* orthorhombic CGe₂Si₂Sn (space group Imm2): LDA shear modulus (Hill average) 70.59 GPa, Young's modulus (Hill average) 171.3 GPa, Poisson's ratio (Hill average) 0.213, Vickers hardness (empirical estimate) 10.66 GPa, longitudinal speed of sound in a polycrystal 6.217 km/s, transverse speed of sound in a polycrystal 3.752 km/s
* monoclinic C₃GeSi₃Sn (space group Cm): MACE-MPA-0 (machine-learned potential) shear modulus (Hill average) 54.41 GPa, Young's modulus (Hill average) 142.2 GPa, Poisson's ratio (Hill average) 0.307, Vickers hardness (empirical estimate) 8.216 GPa